DFT results

## GaSi3 [P-3m1], no spin
r²SCAN results
theoretical band gap: 0.00 eV

## RbF (rubidium fluoride) [Cmcm]
HSE results
theoretical band gap: 8.01 eV
expt.: RbF (phase not stated): band gap 10.3 eV (single crystal, direct)

## LaY2Bi2SeF [P63/mmc]
r²SCAN results
theoretical band gap: 0.00 eV

## SrTiO₅Te [P-1]
r²SCAN results
theoretical band gap: 2.80 eV

## Hf2TaO4H4 [P21/m]
r²SCAN results
theoretical band gap: 0.00 eV

## AgAu(OH)2 [P1]
r2SCAN+rVV10 results
theoretical band gap: 0.00 eV

## double perovskite AlLiK₂H₆
r²SCAN results
theoretical band gap: 3.08 eV

## MnLiP [P4/nmm]
HSE results
theoretical band gap: 1.37 eV